## α-cristobalite SiO$_2$(101) surface with 4.9 single silanol groups per nm², band of the O-H stretch of hydrogen-bonded OH bonded to Si (the higher in wavenumber of 2 such; one mode per cell) at the reacting site after the step O-SiMe3* + ZrCp(NMe2)3 → O-Zr(C5H5)(NMe2)2* + SiMe3(NMe2) (earlier: SiMe3(NMe2) binds at O-H and loses NMe2 as HNMe2), lateral cell size 1.6 nm²
rev-vdW-DF2 results
remark: such values missed their lab check in r2SCAN+rVV10; the product may have lower forms
ω$_{harm}$: 3341 cm^-1